Simulation summary

| compound | space group | system | functional | remark | result |
|---|---|---|---|---|---|
| Mn2Rh9Ni | P4/mmm | Au_Ni center, 1 of 4 replaced | GGA-PBEsol | doubtful | electronic density of states near the Fermi level (within about 0.4 eV) 1.245 states/eV per atom; spin polarisation in the vicinity of the Fermi level 27.94 %; M_tot per cell 12.35 Bohr magnetons; largest local magnetic moment (spin contribution) 2.642 Bohr magnetons |
| Sr4Cu4Sc3AlN4 | I4mm | - | HSE | - | electronic density of states near the Fermi level (within about 0.4 eV) 0.212 states/eV per atom; ΔE_mix vs. P4/nmm SrCuAlN and P4/nmm SrCuScN 0.205 meV/atom |
| WRhPt3Ni | Cmcm | - | HSE | - | electronic density of states near the Fermi level (within about 0.4 eV) 0.728 states/eV per atom |
| ζ′-Au5Sn | - | Be_Au center (next to 10 Au and 2 Sn), 1 of 20 replaced | HSE03 | - | electronic density of states near the Fermi level (within about 0.4 eV) 0.239 states/eV per atom |
| IrNiSi | P4/nmm | neutral Ir_Ni center, periodic cell with 24 atoms | GGA-PBEsol | - | electronic density of states near the Fermi level (within about 0.4 eV) 0.769 states/eV per atom |
| FeRh2Al8 | Immm | - | r2SCAN+rVV10 | not the ground state | electronic density of states near the Fermi level (within about 0.4 eV) 0.221 states/eV per atom; spin polarisation in the vicinity of the Fermi level 24.84 %; largest local magnetic moment (spin contribution) 1.740 Bohr magnetons |
| A15 Nb3Al | Pm-3n | Be substituting for Al, 1 in 8 | GGA-PBEsol | - | electronic density of states near the Fermi level (within about 0.4 eV) 1.249 states/eV per atom |
| Cs2RbNbOF5 | I4mm | In_Nb center, 1 of 4 replaced | HSE | doubtful: a missing or small moment may come from starting with too little spin, or none | electronic density of states near the Fermi level (within about 0.4 eV) 0.210 states/eV per atom |
| B2 PdAl | Pm-3m | Li_Al center, 1 of 16 replaced | GGA-PBEsol | - | electronic density of states near the Fermi level (within about 0.4 eV) 0.325 states/eV per atom |
| Ba2CuZnO4 | P4/mmm | - | HISS | - | electronic density of states near the Fermi level (within about 0.4 eV) 0.074 states/eV per atom |
| BaPd2Al | R-3m | - | vdW-DF3-opt2 | - | electronic density of states near the Fermi level (within about 0.4 eV) 0.456 states/eV per atom |
| LaCoPdP2 | Cmme | Pt_Pd center, 1 of 6 replaced | GGA-PBEsol | - | electronic density of states near the Fermi level (within about 0.4 eV) 0.459 states/eV per atom |